AgIn4 [I4/m], (110) surface, 14.6 Å thick by optB88-vdW (remark: doubtful: the cells may differ in a second way, such as a distortion that only some of them made, so their differences needn't come from the stated change) → work function Φ 4.21 eV